DFT results

compound; system; theory; remark; result
Si adatom on the Rh(111) surface with an initial SiCl areal density of 7.0 nm⁻²; surface cell area 1.01 nm²; rev-vdW-DF2; -; d_min(Si–Rh), adsorbate Si to surface Rh 2.31 Å
SiClF2 adsorbed on Si-terminated MnP-type RhSi(011) (axes b < a < c); -; rev-vdW-DF2; some starts fell apart, so it may be short-lived; "d_min(Si–Rh), adsorbate Si to surface Rh 2.29 Å; d_min(Cl–Si), adsorbate Cl to surface Si 2.37 Å; length of the F–Si bond in the adsorbed state 1.61 Å; length of the Si–Cl bond in the adsorbed state 2.27 Å"